Computed values

1. HfOs2IrB (hafnium osmium iridium boride) in P4/mmm, no. 123: r²SCAN net magnetic moment 0.00 μB/atom
2. Ba2GdBiO6 (barium gadolinium bismuth oxide) in R-3, no. 148: r²SCAN (remark: the magnetic order is undecided) net magnetic moment 0.00 μB/atom
3. BAsTe3 in R3c, no. 161: r2SCAN+rVV10 net magnetic moment 0.00 μB/atom
4. Cs2FeO(PO4) in Cc, no. 9: r2SCAN+U net magnetic moment 0.00 μB/atom
5. SrCuSF in Cmcm, no. 63: r²SCAN net magnetic moment 0.00 μB/atom
6. Cs2TeI4Br2 in I4/mmm, no. 139: r2SCAN+rVV10 net magnetic moment 0.00 μB/atom
7. K2SnSe3 in P-1: r2SCAN+rVV10 net magnetic moment 0.00 μB/atom
8. FrFeCoAs2 (francium iron cobalt arsenide) in P4/nmm, no. 129: GGA-PBE net magnetic moment 0.00 μB/atom
9. Al2CrTe4 in I4/m: r²SCAN net magnetic moment 0.57 μB/atom
10. Cs2TlMnCl6 in R-3m: PBE+U net magnetic moment 0.00 μB/atom
11. YbTaO3 (ytterbium tantalum oxide) in Pnma, no. 62: r²SCAN net magnetic moment 0.00 μB/atom
12. Na2Nb3Tc3Te6 in P31: r2SCAN+rVV10 net magnetic moment 0.00 μB/atom